First-principles data

According to r²SCAN, NbMo₃ in P2₁/m, #11 has an average DOS within approximately ±0.2 eV of the Fermi level of 0.647 states/eV per atom.
At the PBEsol+D3 level, HgHF in P4/nmm, #129 shows a formation energy from the elements of -0.44 eV per atom.
According to HSE06, CdIn2SiO6 in R3 (R3 order with 65% unlike pairs) has a cell volume per atom of 11.0 Å³ per atom.
According to LAK, Cu₂CdSiSe₂Te₂ in C2, #5 (remark: doubtful: it includes the strain energy of another functional's geometry) has a formation energy from the elements of -0.35 eV per atom.
When InN (F-43m) is measured, the band gap is 0.61 eV (zincblende, direct). According to HSE06, InN in F-43m, #216 has a calculated band-gap energy of 0.48 eV.
According to HSE06+D3, BiS2 in C2/m has a ρ of 5.481 g/cc, an average distance from each atom to its closest neighbor of 2.389 Å, an a of 12.13 Å, a b lattice parameter of 4.070 Å, a unit-cell parameter c of 7.297 Å and a conventional unit cell angle β of 113.3 deg.
At the PET-MAD-S 1.6 (machine-learned potential) level, MgIn₂HfO₆ in R-3, #148 ([1-100] axis strained uniaxially by -1%) shows a cell volume per atom of 12.4 Å³ per atom.
According to LAK, InGaO₃ in Cmc2₁, #36 has an electron effective mass of 0.26 m_e.
At the TM level, Ba2TcO4 in I4/mmm (remark: doubtful: it includes the strain energy of another functional's geometry) shows a formation energy from the elements of -2.39 eV per atom.
According to HSE06+D3, C₆H₁₀F₆N₂Si in P2/c, #13 (external pressure of 8 GPa) has a calculated band-gap energy of 4.97 eV.
According to MS-PBEl, Pt₃Ni₃PdSi₂ in I-4m2, #119 (external pressure of 6 GPa) has an average DOS within approximately ±0.2 eV of the Fermi level of 0.753 states/eV per atom.
According to HSE06@PBE, TaNbO₅ in Pm, #6 (external pressure of 5 GPa) has a calculated band-gap energy of 3.84 eV.
At the PBEsol level, Co₅Ni₃Ru₂ in Amm2, #38 shows a cell volume per atom of 11.0 Å³ per atom.
According to r²SCAN, Eu2Au10AlGa in P-4m2 (on the lattice of Ca2Au10AlGa) has a net spin moment of 1.00 μ_B/atom.
At the r²SCAN level, wakefieldite (YVO₄) ((100) plane strained biaxially by -1%) shows a strain energy of 3.186 meV per atom and an average in-plane stress (tensile positive) of -3.571 GPa.
According to HSE06, BaBi₂PdO₅ in P4/mbm, #127 has a ρ of 9.152 g/cc, an average distance from each atom to its closest neighbor of 2.201 Å, an a of 6.713 Å, a unit-cell parameter c of 5.973 Å and a Bi-site bond length averaged over the 8 nearest neighbours of 2.542 Å.
At the PBEsol level, weberite-type Gd₃NbO₇ in C222₁, #20 shows an a of 7.548 Å, a b lattice parameter of 10.55 Å, a unit-cell parameter c of 7.478 Å, a ρ of 7.548 g/cc, an average distance from each atom to its closest neighbor of 2.102 Å and a minimum first-shell coordination distance d_min of Gd of 2.232 Å.
At the r²SCAN level, ordered Zr₀.₅Ti₀.₅N in C2, #5 shows a cell volume per atom of 10.9 Å³ per atom.
At the r²SCAN level, ordered Si₁.₅Ge₀.₅C₃ in Cm, #8 shows an a of 10.15 Å, a b lattice parameter of 3.014 Å, a unit-cell parameter c of 7.406 Å, a ρ of 3.850 g/cc, an average distance from each atom to its closest neighbor of 1.723 Å and a conventional unit cell angle β of 119.3 deg.
At the SCAN+rVV10 level, ZrHg₂Sb in I-4m2, #119 ((001) plane strained biaxially by -1.6%) shows a cell volume per atom of 21.4 Å³ per atom.
At the r²SCAN level, Ir4Ni3Ag in P-4m2 shows a calculated band-gap energy of 0.00 eV.
When unstrained Fe3Al (Fm-3m) is measured, the saturation moment per atom is 1.3 μB. At the r²SCAN level, D03 Fe₃Al ((111) plane strained biaxially by -1%) shows a net spin moment of 1.85 μ_B/atom.
According to LAK, Ga₃B₂SbN₃As₃ in P31m, #157 (remark: doubtful: it includes the strain energy of another functional's geometry) has a formation energy from the elements of 0.05 eV per atom.
According to PBEsol, Cr3N2 in R-3c has a cell volume per atom of 8.8 Å³ per atom.